Computed values

At the DFT (PBEsol) level, AlGaPSb (#25) (+1% (010) biaxial strain) (remark: without LO-TO splitting) shows a highest Γ-point phonon frequency of 391 cm-1. According to DFT (PBEsol), Hg3BeTeS3 (#160) (uniaxially strained by -1.6% along [1-100]) (remark: without LO-TO splitting) has a highest Γ-point phonon frequency of 513 cm-1.